DFT results

crystal & case & method & remark & result \\
\hline
wurtzite BeO with Zn on 33.3% of the cation sites & stress-free, one quasi-random Be32Zn16O48 cell & r2SCAN+rVV10 & - & effective coordination number of Be 3.9; mean bond length of Be 1.670 Å; effective coordination number of Zn 4.0; mean bond length of Zn 1.931 Å; effective coordination number of O 3.4; mean bond length of O 1.707 Å \\
Be-doped monoclinic ZrO$_{2}$ (P21/c) with Be on 3.12% of cation sites and charge-compensating vacancies on 1.56% of O sites & epitaxially strained to the (111) plane of the polar phase at 0% biaxial strain, in its own lowest-energy orientation, single Zr$_{31}$BeO$_{63}$ SQS & r2SCAN+rVV10 & the monoclinic phase is strongly distorted & effective coordination number of Be 3.0; mean bond length of Be 1.577 Å; effective coordination number of Zr 6.2; mean bond length of Zr 2.132 Å; effective coordination number of O 3.1; mean bond length of O 2.107 Å \\
anatase TiO$_{2}$ co-doped with 1 Be and 1 W on Ti sites per 8 formula units & most stable configuration found, fully relaxed cell, P1 symmetry & r2SCAN+rVV10 & not checked against measurements & effective coordination number of Be 3; largest displacement of Be from its ideal site 0.87 Å; mean bond length of W 1.901 Å; shortest bond of W 1.819 Å; effective coordination number of W 5.7; largest displacement of W from its ideal site 0.07 Å \\
rock-salt MgO with 3 Be for Mg in 16 formula units & lowest arrangement found, stress-free, space group Cm & r2SCAN+rVV10 & not checked against measurements & effective coordination number of Be 3; largest displacement of Be from its ideal site 0.70 Å; largest displacement of O from its ideal site 0.23 Å \\
Be-doped rock-salt MgO (1 Be replacing Mg in 16 formula units) & (001) epilayer, biaxial strain +1%, SG Cm & r2SCAN+rVV10 & not checked against measurements & effective coordination number of Be 3; largest displacement of Be from its ideal site 0.62 Å; largest displacement of O from its ideal site 0.15 Å \\
MgO/BeO superlattice (rock salt, (001) orientation) & layer thicknesses of 5 and 1 cation planes, stress-free P21 structure & r2SCAN+rVV10 & not checked against measurements; functionals give different space groups & effective coordination number of Be 2.9; largest displacement of Be from its ideal site 0.62 Å; largest displacement of O from its ideal site 0.31 Å \\
polar Pca2₁ HfO$_{2}$ containing Be on 3.12% of cation sites together with compensating O-site vacancies on 1.56% of O sites & (111) growth plane, +2% biaxial strain, disorder represented by a single quasi-random Hf$_{31}$BeO$_{63}$ supercell & r2SCAN+rVV10 & - & effective coordination number of Be 3.0; mean bond length of Be 1.563 Å; effective coordination number of Hf 6.5; mean bond length of Hf 2.132 Å; effective coordination number of O 3.2; mean bond length of O 2.108 Å \\
TiO$_{2}$:Be,F (rutile, 1 Be_Ti + 2 F_O in 16 f.u.) & most stable configuration found, fully relaxed cell, P1 symmetry & r2SCAN+rVV10 & not checked against measurements; the rutile cell is partly reconstructed; the rutile cell can't hold a distortion that may lower it & effective coordination number of Be 3.7; largest displacement of Be from its ideal site 1.50 Å; largest displacement of O from its ideal site 0.27 Å; largest displacement of F from its ideal site 0.19 Å \\